Relaxed structures from a DFT study of Nb on Hf's site near the interface of monoclinic HfO2(001) on amorphous SiO2

They can include metastable forms and reference structures, such as a clean host or a free molecule. Learned potentials proposed many of the starting structures, and made any amorphous part.

A periodic cell (Hf49NbO178Si39, charge +1), relaxed in r2SCAN:
267
Lattice="11.4649 0 0 0.1224 11.5557 0 0 0 26.6217" pbc="T T T"
O 10.507 1.839 0.101
O 0.537 4.083 0.064
O 2.902 8.608 0.075
O 7.946 8.824 0.106
O 3.465 11.326 0.083
O 1.214 6.727 0.228
O 6.151 4.23 0.315
O 2.798 2.307 0.52
O 9.653 5.304 0.531
O 0.615 9.31 0.51
O 7.465 0.252 0.618
Hf 5.694 11.415 0.686
O 5.354 7.086 0.785
Nb 3.573 6.805 0.948
Hf 10.017 9.023 0.977
Hf 0.789 2.231 1.227
Hf 7.783 4.49 1.242
Hf 9.139 0.784 1.402
Hf 4.746 3.204 1.385
Hf 2.42 10.104 1.539
Hf 0.13 5.577 1.596
O 3.627 5.028 1.703
Hf 6.872 8.02 1.711
O 1.204 0.305 1.767
O 8.312 2.681 1.8
O 5.882 9.733 1.89
O 10.637 7.361 2.009
O 5.462 1.458 2.347
O 7.738 6.171 2.439
O 10.145 10.68 2.403
O 0.922 3.773 2.549
O 3.312 8.283 2.502
O 10.825 1.739 2.738
O 8.605 8.672 2.719
O 6.3 4.016 2.821
O 3.869 10.951 2.772
O 1.65 6.26 2.853
O 3.559 2.907 3.198
O 10.318 5.111 3.228
O 8.146 0.557 3.277
O 1.291 9.734 3.269
O 5.899 7.584 3.481
Hf 0.227 0.003 3.661
Hf 7.156 2.296 3.695
Hf 2.59 4.634 3.748
Hf 9.505 6.969 3.726
Hf 4.853 9.359 3.758
Hf 3.974 1.078 4.019
Hf 1.766 7.929 4.141
Hf 8.678 10.313 4.114
Hf 10.859 3.349 4.167
Hf 6.318 5.683 4.183
O 1.947 0.809 4.389
O 8.861 3.035 4.506
O 4.319 5.398 4.464
O 6.658 10.027 4.456
O 11.231 7.553 4.572
O 5.867 1.323 5.02
O 10.562 10.558 5.045
O 1.315 3.648 5.106
O 8.226 5.933 5.107
O 3.648 8.262 5.132
O 11.164 1.474 5.337
O 4.38 10.741 5.341
O 6.609 3.79 5.386
O 2.071 6.082 5.428
O 8.957 8.393 5.369
O 3.599 2.067 5.881
O 1.365 8.968 5.922
O 8.285 11.308 5.921
O 10.502 4.386 5.96
O 5.96 6.597 6.045
Hf 1.6 1.741 6.299
Hf 6.28 10.966 6.307
Hf 8.483 4.06 6.364
Hf 3.934 6.359 6.392
Hf 10.852 8.623 6.361
Hf 9.911 0.424 6.724
Hf 5.323 2.756 6.723
Hf 3.111 9.659 6.745
Hf 0.772 5.069 6.813
Hf 7.704 7.352 6.799
O 2.144 11.451 7.031
O 8.977 2.242 7.132
O 4.374 4.54 7.139
O 6.719 9.129 7.096
O 11.322 6.862 7.243
O 10.886 10.278 7.645
O 6.214 1.052 7.65
O 1.656 3.351 7.712
O 8.58 5.656 7.768
O 4.01 7.96 7.754
O 4.784 10.523 7.929
O 0.105 1.29 7.951
O 7.02 3.628 7.998
O 2.451 5.918 8.049
O 9.353 8.197 8.032
O 8.828 0.085 8.518
O 4.276 2.432 8.532
O 2.014 9.303 8.505
O 11.158 4.711 8.63
O 6.669 7.037 8.68
Hf 7.915 1.878 8.917
Hf 1.092 11.115 8.889
Hf 3.327 4.212 8.991
Hf 5.668 8.812 8.951
Hf 10.23 6.521 9.088
Hf 4.704 0.601 9.293
Hf 0.163 2.894 9.387
Hf 9.382 9.834 9.369
Hf 7.102 5.21 9.452
Hf 2.496 7.56 9.468
O 2.708 0.257 9.666
O 7.393 9.539 9.724
O 9.64 2.439 9.872
O 5.097 4.889 9.866
O 0.532 7.102 9.928
O 11.266 10.133 10.205
O 6.593 0.845 10.252
O 2.03 3.179 10.306
O 8.971 5.382 10.405
O 4.435 7.737 10.388
O 0.464 0.995 10.549
O 7.337 3.296 10.542
O 5.137 10.236 10.514
O 2.836 5.606 10.647
O 9.692 7.926 10.726
O 4.319 1.623 11.072
O 2.116 8.843 11.111
O 8.971 10.96 11.136
O 11.257 3.864 11.268
Hf 2.315 1.213 11.541
O 6.718 6.115 11.519
Hf 9.218 3.625 11.607
Hf 4.71 5.917 11.648
Hf 7.061 10.464 11.61
Hf 0.118 8.253 11.722
Hf 6.133 2.197 11.805
Hf 10.755 11.541 11.842
Hf 3.862 9.468 11.91
Hf 1.557 4.594 12.049
Hf 8.412 7.031 12.392
O 7.526 8.761 12.37
O 3.03 11.145 12.352
O 5.009 3.855 12.497
O 1.468 6.881 12.58
O 11 9.837 12.713
O 9.642 1.661 12.8
O 7.215 0.669 12.882
O 2.542 2.89 12.854
O 4.015 7.707 13.004
O 0.705 0.664 13.145
O 7.609 3.074 13.057
O 9.355 4.94 13.1
O 5.462 10.507 13.09
O 10.485 7.074 13.172
O 3.288 5.393 13.286
O 4.778 1.592 13.614
Si 3.999 3.099 13.558
Si 2.72 6.888 13.603
Si 8.252 1.706 13.658
O 0.477 4.784 13.667
Si 10.589 5.59 13.95
Si 5.036 0.042 14.253
O 1.603 9.832 14.265
O 8.073 6.938 14.364
Si 0.843 11.303 14.471
O 3.884 3.52 15.068
O 2.302 7.412 15.078
O 3.934 11.015 15.091
O 10.795 11.047 15.051
O 8.208 1.677 15.28
O 6.146 0.243 15.395
O 10.408 5.407 15.549
Si 1.598 8.805 15.538
O 8.945 9.144 15.532
O 1.539 0.428 15.713
Si 8.221 7.692 15.768
O 11.507 8.647 15.926
Si 10.342 9.793 15.991
Si 6.894 1.387 16.244
Si 2.906 11.124 16.319
O 5.999 2.739 16.432
O 6.759 7.881 16.407
Si 4.608 3.588 16.499
O 2.42 9.607 16.697
O 4.794 5.163 16.788
O 9.031 6.936 16.983
Si 10.253 5.885 17.084
O 3.532 2.979 17.528
O 10.235 10.336 17.493
O 3.431 0.325 17.577
O 0.151 6.602 17.583
O 4.564 7.723 17.648
O 7.212 0.79 17.711
Si 6.071 8.339 17.778
Si 4.2 6.16 17.926
O 6.296 9.927 17.869
O 2.62 5.99 18.098
O 10.011 4.713 18.223
Si 3.081 1.696 18.382
O 1.504 1.699 18.701
Si 7.032 11.09 18.722
Si 1.214 6.379 18.771
Si 10.066 10.582 19.066
O 6.647 7.722 19.18
O 4.96 5.693 19.277
O 8.468 10.676 19.371
O 10.739 0.372 19.461
O 1.374 7.723 19.638
O 3.977 1.741 19.709
Si 10.718 4.393 19.681
O 0.665 5.189 19.719
Si 0.382 1.472 19.852
O 10.762 9.373 19.901
O 5.96 11.402 19.892
O 11.017 2.843 19.981
Si 6.14 6.464 20.056
O 7.382 5.484 20.325
Si 0.743 8.924 20.486
O 1.823 10.144 20.459
Si 4.821 0.797 20.7
O 9.804 4.878 20.933
O 1.18 1.018 21.216
O 5.826 1.734 21.541
Si 8.336 5.035 21.547
O 5.481 6.855 21.502
O 3.681 0.004 21.576
Si 2.197 11.255 21.593
O 5.203 4.221 22.009
O 0.559 8.483 22.044
O 7.744 3.622 22.145
Si 6.245 3.03 22.376
Si 5.049 5.732 22.579
O 8.313 6.205 22.7
O 1.717 10.615 23.034
O 3.568 5.89 23.165
Si 0.757 9.329 23.403
O 6.078 2.526 23.92
O 6.016 5.841 23.876
Si 7.409 6.618 23.991
O 10.787 9.793 23.971
O 10.151 0.697 24.328
O 7.117 8.181 24.252
O 11.282 2.982 24.412
O 1.72 4.738 24.407
O 8.289 10.425 24.509
O 3.557 1.457 24.6
Si 3.237 5.191 24.585
O 1.35 8.387 24.589
O 10.707 5.492 24.76
Si 9.823 10.764 24.803
Si 4.831 2.457 24.915
O 4.147 3.916 24.987
Si 0.338 4.362 25.076
Si 11.113 1.61 25.202
O 8.149 6.056 25.329
Si 7.281 9.422 25.292
O 1.146 1.067 25.676
O 5.946 10.197 25.727
O 3.486 6.226 25.784
Si 9.697 6.221 25.781
Si 2.775 1.103 25.979
O 10.182 7.723 26.011
Si 1.38 8.204 26.186
O 5.249 1.86 26.387
O 9.988 10.765 26.426

A periodic cell (Hf49NbO178Si39, net moment 1 μB), relaxed in r2SCAN:
267
Lattice="11.4649 0 0 0.1224 11.5557 0 0 0 26.6217" pbc="T T T"
O 10.484 1.871 0.109
O 0.532 4.096 0.113
O 2.875 8.596 0.098
O 7.983 8.883 0.11
O 3.39 11.267 0.053
O 6.105 3.816 0.228
O 1.205 6.773 0.222
O 2.764 2.275 0.506
O 9.614 5.351 0.539
O 0.587 9.354 0.497
O 6.498 6.389 0.578
O 7.412 0.181 0.684
Hf 5.646 11.287 0.65
Hf 9.985 9.061 0.976
Hf 7.536 4.7 1.132
Nb 3.1 6.657 1.107
Hf 0.765 2.212 1.242
Hf 9.055 0.875 1.416
Hf 4.682 3.086 1.37
Hf 2.4 10.084 1.545
Hf 11.498 5.551 1.629
Hf 6.915 7.872 1.683
O 5.717 9.523 1.749
O 1.198 0.303 1.79
O 8.258 2.743 1.804
O 3.657 4.894 1.803
O 10.645 7.377 2.03
O 5.444 1.416 2.366
O 10.106 10.711 2.4
O 0.901 3.759 2.568
O 3.206 8.275 2.557
O 10.808 1.739 2.75
O 7.855 6.117 2.709
O 8.605 8.659 2.705
O 6.221 4.07 2.771
O 1.703 6.259 2.776
O 3.879 10.915 2.752
O 3.498 2.807 3.247
O 8.136 0.59 3.306
O 10.392 5.136 3.308
O 1.238 9.723 3.271
O 5.768 7.455 3.362
Hf 7.155 2.354 3.623
Hf 2.627 4.568 3.731
Hf 4.842 9.277 3.688
Hf 0.33 11.544 3.657
Hf 9.487 6.971 3.757
Hf 3.991 1.011 4.032
Hf 8.668 10.313 4.072
Hf 10.863 3.326 4.182
Hf 6.336 5.652 4.206
Hf 1.755 7.93 4.16
O 1.941 0.746 4.419
O 6.645 9.982 4.384
O 8.858 3.057 4.509
O 4.317 5.332 4.513
O 11.249 7.534 4.6
O 5.875 1.31 5.016
O 10.546 10.533 5.043
O 1.318 3.608 5.123
O 3.646 8.226 5.14
O 8.245 5.921 5.226
O 11.151 1.449 5.34
O 4.382 10.691 5.319
O 6.605 3.777 5.368
O 2.052 6.059 5.407
O 8.951 8.383 5.368
O 3.602 2.016 5.907
O 1.366 8.975 5.929
O 8.273 11.266 5.909
O 10.508 4.339 6.001
O 5.948 6.622 6.035
Hf 1.6 1.708 6.29
Hf 6.275 10.943 6.264
Hf 8.486 4.043 6.365
Hf 3.927 6.33 6.373
Hf 10.85 8.603 6.353
Hf 9.899 0.392 6.707
Hf 5.328 2.721 6.702
Hf 3.124 9.636 6.735
Hf 0.779 5.042 6.804
Hf 7.708 7.327 6.813
O 2.154 11.425 7.047
O 8.967 2.204 7.125
O 4.382 4.514 7.143
O 6.716 9.113 7.085
O 11.32 6.838 7.246
O 6.214 1.017 7.64
O 10.883 10.258 7.646
O 1.661 3.327 7.72
O 8.584 5.624 7.822
O 4.007 7.939 7.758
O 0.103 1.265 7.946
O 4.782 10.503 7.918
O 7.018 3.603 7.99
O 2.453 5.896 8.038
O 9.353 8.174 8.03
O 8.823 0.057 8.512
O 4.289 2.407 8.534
O 2.012 9.277 8.503
O 11.171 4.692 8.647
O 6.66 7.012 8.683
Hf 7.915 1.85 8.899
Hf 5.667 8.791 8.932
Hf 1.095 11.09 8.876
Hf 3.331 4.184 8.973
Hf 10.235 6.494 9.082
Hf 4.707 0.575 9.277
Hf 0.169 2.866 9.375
Hf 7.109 5.184 9.45
Hf 9.384 9.811 9.356
Hf 2.499 7.537 9.45
O 2.712 0.226 9.669
O 7.394 9.512 9.716
O 9.64 2.418 9.865
O 5.099 4.866 9.86
O 0.537 7.086 9.923
O 6.594 0.817 10.243
O 11.265 10.105 10.203
O 2.034 3.148 10.306
O 8.971 5.371 10.439
O 4.432 7.712 10.387
O 0.465 0.968 10.541
O 7.34 3.271 10.535
O 5.138 10.21 10.503
O 2.832 5.577 10.633
O 9.693 7.907 10.717
O 4.323 1.591 11.07
O 2.115 8.83 11.103
O 8.968 10.939 11.128
O 11.26 3.83 11.27
Hf 2.318 1.183 11.529
O 6.713 6.092 11.515
Hf 9.223 3.599 11.601
Hf 4.707 5.897 11.627
Hf 7.062 10.433 11.595
Hf 0.12 8.239 11.704
Hf 6.135 2.17 11.789
Hf 10.751 11.517 11.826
Hf 3.859 9.445 11.897
Hf 1.563 4.563 12.03
Hf 8.417 6.998 12.363
O 7.536 8.732 12.357
O 3.036 11.123 12.361
O 5.008 3.824 12.482
O 1.466 6.865 12.565
O 10.995 9.818 12.709
O 9.639 1.631 12.799
O 2.541 2.861 12.85
O 7.21 0.642 12.874
O 4.011 7.696 13.004
O 0.697 0.636 13.136
O 7.606 3.048 13.051
O 9.366 4.899 13.11
O 5.468 10.474 13.08
O 10.484 7.047 13.152
O 3.29 5.375 13.265
Si 4.002 3.068 13.54
O 4.772 1.559 13.613
Si 8.247 1.679 13.648
Si 2.717 6.866 13.586
O 0.494 4.766 13.659
Si 10.604 5.569 13.933
Si 5.029 0.006 14.239
O 8.055 6.901 14.34
O 1.594 9.796 14.251
Si 0.831 11.266 14.452
O 3.901 3.514 15.044
O 10.786 11.014 15.045
O 2.291 7.375 15.066
O 3.933 10.964 15.078
O 8.197 1.649 15.272
O 6.133 0.213 15.389
O 10.434 5.414 15.535
Si 1.583 8.766 15.52
O 8.926 9.105 15.512
O 1.534 0.391 15.692
Si 8.19 7.655 15.74
O 11.489 8.606 15.898
Si 10.325 9.751 15.969
Si 6.884 1.355 16.233
Si 2.896 11.08 16.296
O 5.99 2.708 16.436
O 6.728 7.852 16.382
Si 4.6 3.561 16.484
O 2.398 9.569 16.684
O 4.778 5.133 16.797
O 8.984 6.891 16.961
Si 10.229 5.872 17.066
O 3.503 2.941 17.485
O 10.213 10.286 17.474
O 3.421 0.283 17.554
O 0.084 6.63 17.616
O 4.529 7.696 17.619
O 7.208 0.749 17.696
Si 6.043 8.296 17.76
Si 4.146 6.14 17.906
O 6.287 9.882 17.864
O 2.559 5.978 18.038
O 10.004 4.666 18.169
Si 3.062 1.659 18.343
O 1.483 1.66 18.653
Si 7.022 11.052 18.708
Si 1.177 6.365 18.765
Si 10.054 10.541 19.045
O 6.596 7.662 19.163
O 4.851 5.683 19.287
O 10.726 0.335 19.429
O 8.457 10.636 19.359
Si 10.69 4.353 19.635
O 3.957 1.717 19.667
O 0.635 5.157 19.695
O 1.377 7.688 19.657
Si 0.368 1.439 19.812
O 11 2.806 19.935
O 10.762 9.339 19.877
O 5.947 11.377 19.869
Si 6.069 6.413 20.047
O 7.293 5.393 20.261
O 1.821 10.127 20.437
Si 0.741 8.906 20.481
Si 4.814 0.791 20.665
O 9.743 4.827 20.858
O 1.174 1.003 21.173
O 3.678 -0.001 21.546
O 5.82 1.752 21.467
Si 8.281 5.01 21.483
O 5.447 6.812 21.503
Si 2.196 11.248 21.565
O 0.543 8.492 22.041
O 5.144 4.197 22.059
O 7.7 3.624 22.151
Si 6.208 3.008 22.381
O 8.29 6.248 22.549
Si 5.051 5.717 22.629
O 1.719 10.624 23.006
O 3.623 5.938 23.312
Si 0.743 9.356 23.39
O 6.046 2.403 23.887
O 6.093 5.809 23.856
Si 7.477 6.609 23.921
O 10.785 9.848 23.947
O 7.201 8.16 24.237
O 10.124 0.746 24.323
O 11.323 3.01 24.437
O 3.461 1.446 24.545
O 1.821 4.728 24.527
O 8.289 10.442 24.487
O 1.342 8.42 24.572
Si 3.34 5.176 24.72
O 10.841 5.547 24.798
Si 9.813 10.804 24.799
Si 4.805 2.355 24.898
O 4.211 3.85 24.981
Si 0.404 4.37 25.122
O 8.298 5.96 25.14
Si 11.096 1.633 25.216
Si 7.317 9.405 25.283
O 1.105 1.044 25.69
O 5.947 10.152 25.66
Si 9.747 6.232 25.767
Si 2.748 1.069 25.96
O 3.628 6.128 25.983
O 10.201 7.743 26.013
Si 1.366 8.276 26.169
O 5.121 1.633 26.333
O 9.983 10.797 26.413

A periodic cell (Hf49NbO178Si39, charge -1, net moment 2 μB), relaxed in r2SCAN:
267
Lattice="11.4649 0 0 0.1224 11.5557 0 0 0 26.6217" pbc="T T T"
O 3.393 11.249 0.047
O 10.46 1.827 0.077
O 0.486 4.037 0.065
O 1.039 6.656 0.098
O 2.933 8.541 0.13
O 7.904 8.837 0.112
O 6.123 3.846 0.192
O 2.739 2.25 0.488
O 0.625 9.249 0.487
O 7.431 0.249 0.598
O 9.594 5.313 0.583
Hf 5.66 11.364 0.657
O 5.983 6.349 0.877
Nb 3.99 6.862 0.995
Hf 10.003 9.011 0.954
Hf 0.748 2.213 1.213
Hf 7.561 4.611 1.167
Hf 4.654 3.133 1.34
Hf 9.07 0.851 1.398
Hf 2.393 10.05 1.534
Hf 0.138 5.586 1.577
Hf 6.844 7.929 1.682
O 1.172 0.286 1.764
O 8.262 2.766 1.789
O 3.695 4.905 1.759
O 5.82 9.682 1.841
O 10.63 7.371 2.006
O 5.455 1.434 2.341
O 10.1 10.708 2.379
O 0.919 3.748 2.528
O 7.827 6.159 2.614
O 3.289 8.34 2.58
O 10.796 1.747 2.732
O 8.589 8.671 2.702
O 6.243 4.061 2.782
O 3.848 10.96 2.752
O 1.598 6.25 2.872
O 3.499 2.824 3.203
O 8.12 0.586 3.271
O 10.375 5.137 3.285
O 1.234 9.719 3.261
O 5.818 7.543 3.448
Hf 7.148 2.348 3.632
Hf 2.655 4.64 3.633
Hf 0.335 11.548 3.629
Hf 9.5 6.963 3.712
Hf 4.827 9.347 3.716
Hf 3.979 1.048 4.002
Hf 10.876 3.365 4.139
Hf 1.776 7.912 4.12
Hf 8.667 10.313 4.06
Hf 6.339 5.685 4.179
O 1.936 0.772 4.4
O 6.655 10.02 4.427
O 8.859 3.052 4.5
O 4.332 5.376 4.497
O 11.239 7.572 4.577
O 5.871 1.33 5.009
O 10.543 10.549 5.028
O 1.322 3.646 5.092
O 8.241 5.929 5.179
O 3.658 8.252 5.16
O 11.153 1.464 5.328
O 4.377 10.727 5.33
O 6.605 3.793 5.365
O 2.076 6.095 5.431
O 8.947 8.396 5.367
O 3.601 2.047 5.89
O 1.37 8.986 5.919
O 8.281 11.304 5.903
O 10.512 4.361 5.982
O 5.966 6.621 6.045
Hf 1.597 1.742 6.257
Hf 8.494 4.057 6.336
Hf 10.861 8.62 6.325
Hf 6.286 10.964 6.263
Hf 3.938 6.356 6.366
Hf 9.908 0.415 6.683
Hf 5.324 2.745 6.687
Hf 3.114 9.655 6.725
Hf 0.791 5.061 6.766
Hf 7.718 7.346 6.787
O 2.15 11.453 7.037
O 8.975 2.228 7.124
O 4.384 4.534 7.142
O 6.727 9.132 7.095
O 11.32 6.852 7.232
O 6.219 1.049 7.638
O 10.887 10.284 7.634
O 1.666 3.353 7.707
O 8.589 5.648 7.796
O 4.011 7.961 7.767
O 0.105 1.294 7.941
O 4.79 10.524 7.92
O 7.025 3.627 7.984
O 2.458 5.917 8.045
O 9.361 8.194 8.033
O 8.824 0.075 8.506
O 4.286 2.424 8.529
O 2.013 9.299 8.503
O 11.172 4.708 8.632
O 6.668 7.03 8.685
Hf 7.919 1.87 8.884
Hf 5.674 8.808 8.923
Hf 1.095 11.114 8.857
Hf 3.332 4.204 8.961
Hf 10.244 6.51 9.06
Hf 4.713 0.594 9.264
Hf 9.389 9.835 9.338
Hf 0.172 2.89 9.357
Hf 7.115 5.202 9.425
Hf 2.504 7.555 9.438
O 2.717 0.241 9.665
O 7.403 9.523 9.724
O 9.645 2.435 9.864
O 5.106 4.885 9.858
O 0.54 7.106 9.916
O 6.598 0.83 10.238
O 11.265 10.121 10.194
O 2.033 3.164 10.3
O 8.971 5.38 10.421
O 4.434 7.726 10.391
O 0.469 0.985 10.538
O 7.34 3.287 10.528
O 5.144 10.223 10.502
O 2.835 5.59 10.633
O 9.698 7.908 10.733
O 4.327 1.608 11.067
O 2.115 8.845 11.104
O 8.973 10.956 11.126
O 11.263 3.858 11.263
Hf 2.325 1.197 11.515
O 6.721 6.114 11.528
Hf 9.225 3.622 11.584
Hf 4.717 5.915 11.617
Hf 7.069 10.445 11.589
Hf 0.123 8.249 11.7
Hf 6.141 2.185 11.777
Hf 10.757 11.529 11.815
Hf 3.858 9.459 11.888
Hf 1.566 4.578 12.02
Hf 8.429 7.019 12.366
O 7.551 8.753 12.376
O 3.038 11.14 12.362
O 5.016 3.836 12.483
O 1.471 6.874 12.56
O 11.006 9.833 12.706
O 9.646 1.641 12.797
O 2.544 2.874 12.843
O 7.212 0.657 12.871
O 7.613 3.063 13.043
O 4.01 7.72 13.011
O 0.695 0.645 13.142
O 9.371 4.917 13.104
O 5.47 10.483 13.079
O 10.498 7.061 13.174
O 3.301 5.389 13.264
Si 4.005 3.079 13.533
O 4.777 1.571 13.611
Si 8.252 1.694 13.637
Si 2.721 6.877 13.581
O 0.502 4.777 13.662
Si 10.609 5.574 13.939
Si 5.031 0.019 14.231
O 1.594 9.799 14.257
O 8.088 6.922 14.36
Si 0.828 11.268 14.451
O 3.894 3.511 15.043
O 2.291 7.377 15.066
O 3.935 10.985 15.078
O 10.789 11.015 15.059
O 8.198 1.661 15.264
O 6.138 0.216 15.384
O 10.43 5.383 15.545
Si 1.59 8.768 15.523
O 8.932 9.125 15.57
O 1.53 0.391 15.698
Si 8.224 7.656 15.768
O 11.5 8.612 15.921
Si 10.343 9.763 16
Si 6.889 1.359 16.224
Si 2.899 11.086 16.295
O 5.988 2.708 16.433
O 6.762 7.814 16.423
Si 4.597 3.558 16.48
O 2.416 9.57 16.681
O 4.778 5.13 16.79
O 9.042 6.903 16.983
Si 10.266 5.856 17.078
O 3.507 2.939 17.489
O 10.266 10.304 17.508
O 3.418 0.284 17.561
O 0.159 6.579 17.587
O 7.218 0.754 17.688
O 4.561 7.687 17.654
Si 6.074 8.293 17.787
Si 4.196 6.125 17.934
O 6.318 9.881 17.853
O 2.616 5.957 18.123
O 10.021 4.688 18.223
Si 3.072 1.659 18.356
O 1.498 1.667 18.687
Si 7.038 11.056 18.702
Si 1.21 6.366 18.787
Si 10.077 10.559 19.077
O 6.627 7.692 19.204
O 4.964 5.65 19.273
O 8.473 10.651 19.36
O 10.735 0.358 19.469
O 1.377 7.719 19.634
O 3.982 1.716 19.672
Si 10.707 4.377 19.694
O 0.645 5.191 19.744
Si 0.388 1.453 19.855
O 10.769 9.36 19.927
O 5.954 11.366 19.857
O 11.03 2.828 19.977
Si 6.12 6.429 20.084
O 7.371 5.461 20.347
Si 0.758 8.914 20.507
O 1.831 10.14 20.451
Si 4.832 0.78 20.669
O 9.777 4.834 20.939
O 1.195 1.006 21.209
O 5.854 1.725 21.47
O 5.434 6.814 21.511
Si 8.315 5.006 21.579
Si 2.213 11.242 21.596
O 3.819 11.549 21.551
O 5.168 4.187 21.98
O 0.602 8.467 22.058
O 7.712 3.597 22.169
Si 6.207 3.002 22.373
Si 5.003 5.685 22.597
O 8.304 6.176 22.72
O 1.75 10.601 23.028
O 3.539 5.849 23.191
Si 0.796 9.311 23.431
O 5.985 2.445 23.881
O 6.009 5.762 23.859
O 10.818 9.792 23.948
Si 7.386 6.557 24.024
O 10.113 0.682 24.302
O 7.093 8.118 24.272
O 11.292 2.96 24.398
O 1.69 4.777 24.443
O 3.431 1.419 24.529
O 8.3 10.352 24.467
O 1.409 8.388 24.601
Si 3.22 5.202 24.664
O 10.635 5.44 24.772
Si 9.822 10.736 24.786
Si 4.732 2.385 24.881
O 4.083 3.855 24.963
Si 0.311 4.352 25.089
Si 11.079 1.59 25.188
O 8.105 5.951 25.346
Si 7.273 9.389 25.287
O 1.086 1.002 25.663
O 5.934 10.182 25.668
O 3.558 6.232 25.808
Si 9.653 6.184 25.816
Si 2.725 1.038 25.951
O 10.053 7.717 25.98
Si 1.443 8.123 26.203
O 5.09 1.678 26.311
O 9.986 10.741 26.398
